Computed values

r²SCAN gives the C interstitial complexed with a Sn substitutional (C_i–Sn_Si) in diamond cubic elemental silicon (Fd-3m, no. 227) (net spin 1 μB at charge +1 and 0 μB at charge 0) a total mass-weighted distortion ΔQ (+1/0) of 0.93 amu^½ Å and a largest shift in atomic position between the relaxed +1 and 0 charge states of 0.10 Å.